formula  space group  case  method  remark  result
C7H10Se5  P1, triclinic  -  GAM  -  hole effective mass (harmonic mean over directions) 2.099 m0
intermetallic Co3Pt4Cu5  P3m1, trigonal  -0.75% uniaxial strain along [11-20]  PET-OMat-S (machine-learned potential)  -  elastic strain energy 0.588 meV per atom; σ (uniaxial, tension positive) -1.909 GPa
manganese mercury selenide MnHg3Se4  P-43m, cubic  -  PBEsol  doubtful: the differences between the cells may be largely numerical noise or rounding  m_L (most magnetic element) 0.012 Bohr magnetons
Nb4Ru5Pt  C2/m  -  PBEsol  without LO-TO splitting  highest Γ-point phonon frequency 246 cm-1
intermetallic WIr4  I4/m, tetragonal  on the lattice of WAu4  r²SCAN+rVV10  -  calculated band-gap energy 0.00 eV
Pb3SeTe2  Cmmm, orthorhombic  at 4 GPa  r2SCAN  -  lattice constant a 5.496 Å; length of lattice vector b 16.21 Å; lattice parameter c 3.768 Å; crystal density 9.456 g/cm3; ⟨d_NN⟩ 3.220 Å; shortest bond length from Pb to its first coordination sphere 3.145 Å
ScIn3Se4Te2  Cm  -  rev-vdW-DF2  -  E_f -0.67 eV per atom
intermetallic CuNb  Pm-3m, cubic  -  LDA (VWN)  -  electronic density of states near the Fermi level (within about 0.2 eV) 0.676 states/eV per atom; mean Fermi speed 4.206 10⁵ m/s
Y5LiIn4  P4/mmm  -  MN15-L  -  electronic density of states near the Fermi level (within about 0.2 eV) 0.721 states/eV per atom
Sc8Te3Se9  C2  -  LC-ωPBE  -  calculated band-gap energy 5.66 eV
Ti4WCu3  P4/mmm  -  PBEsol+SOC  -  electronic density of states near the Fermi level (within about 0.2 eV) 1.012 states/eV per atom; largest atomic spin magnetic moment 0.603 Bohr magnetons; largest orbital moment magnitude on any atom 0.005 Bohr magnetons
SnGe4Se3Te2  I4mm, tetragonal  +2% biaxial strain in the (110) plane, other dimensions held  PBEsol  doubtful: the gap is so narrow that the bands may be inverted  hole effective mass (harmonic mean over directions) 0.155 m0
lead tin sulfide Pb2SnS3  Pmmn, orthorhombic  -  AM05  doubtful  E_f -0.54 eV per atom
Cr4Zn2CO  P-3m1, trigonal  -  r2SCAN  not the ground state; doubtful  electronic density of states near the Fermi level (within about 0.2 eV) 0.868 states/eV per atom; G_H 121.6 GPa; VRH-averaged elastic modulus E 302.1 GPa; elastic stiffness constant C11 346.4 GPa; elastic stiffness constant C12 87.59 GPa; elastic stiffness constant C13 131.0 GPa
C2H2N6O4  P21/c, monoclinic  at 4.5 GPa  DD-RSH-CAM  -  calculated direct band gap 6.676 eV
intermetallic NbTaCo3Ir  R3m, rhombohedral  -  r2SCAN  -  electronic density of states near the Fermi level (within about 0.2 eV) 0.948 states/eV per atom; spin polarization P close to the Fermi level -18.47 %; largest atomic spin magnetic moment 1.685 Bohr magnetons
tantalum chromium aluminum carbide Ta2Cr2AlC3  P63/mmc, hexagonal  +1% biaxial strain in the (0001) plane  PBEsol  -  lattice constant a 3.055 Å; lattice parameter c 22.54 Å; crystal density 9.645 g/cm3; ⟨d_NN⟩ 2.157 Å; shortest bond length from C to its first coordination sphere 1.977 Å; maximum first-shell C–neighbour separation r_max 2.219 Å
cesium lithium rhodium fluoride Cs2LiRhF6  P-3m1, trigonal  +2% uniaxial strain along [11-20], other dimensions held  r2SCAN  -  elastic strain energy 0.397 meV per atom; σ (uniaxial, tension positive) 0.885 GPa
Sb3AsS3  R-3m, rhombohedral  +1.5% biaxial strain in the (0001) plane, other dimensions held  r²SCAN+D3(BJ)  -  ⟨d_NN⟩ 2.717 Å; shortest bond length from Sb to its first coordination sphere 2.673 Å; maximum first-shell Sb–neighbour separation r_max 2.908 Å
intermetallic Fe4Co4PtNi  Amm2, orthorhombic  -1.5% uniaxial strain along [001]  r2SCAN  -  magnetic moment 1.93 μB per atom
yttrium carbide Y3C2  R-3m, rhombohedral  +0.8% biaxial strain in the (11-20) plane  PBEsol  -  electronic density of states near the Fermi level (within about 0.2 eV) 0.371 states/eV per atom; elastic strain energy 0.980 meV per atom; average in-plane stress (σ_xx + σ_yy)/2 (tensile > 0) 0.971 GPa
Hf2B3  Cmcm  -  r2SCAN  -  reflectance R at λ = 589 nm 45.12 %; index of refraction at 589 nm 3.297; index of refraction at 193 nm 2.120
Y2PN2  I4/mmm, tetragonal  -  PBEsol  -  min. optical phonon freq. at Γ (imag. as negative) 105.3 cm-1
VSn2Se6  C2/m  +3% uniaxial strain along [010], other dimensions held  MS-PBEl  -  electronic density of states near the Fermi level (within about 0.2 eV) 0.247 states/eV per atom; spin polarization P close to the Fermi level 66.37 %; largest atomic spin magnetic moment 1.395 Bohr magnetons